## Si2H6 adsorbed on Si-terminated tetragonal WSi2(112) precovered with 9.6 CO per nm², 1.24 nm² cell
rev-vdW-DF2 results
remark: the surface itself rearranges; the layer rearranges into a lower form than its reference; an adsorbed state may be short-lived; the layer has a lower arrangement that the search missed; the search may have missed a lower arrangement of the layer; may include a further rebuilding of the surface; the layer is metastable
length of the longest Si-H bond within the adsorbed species: 1.52 angstrom
Si–Si bond distance in the adsorbate: 2.35 angstrom